- Rb2NiP2 (Cmcm): r²SCAN V/N 27.4 Å^3/atom
- caesium magnesium bromide (Pm-3m): r2SCAN+rVV10 mass density 4.31 g/cm3, signed distance to the hull of all other phases (positive above) 29 meV/atom, crystal binding energy relative to isolated atoms 3.29 eV/atom
- LaSeI (Pnma): GGA-PBE mass density 6.03 g/cm3, signed distance to the hull of all other phases (positive above) 46 meV/atom, crystal binding energy relative to isolated atoms 4.50 eV/atom
- GdAg2In (Fm-3m): r²SCAN E_f -0.38 eV/atom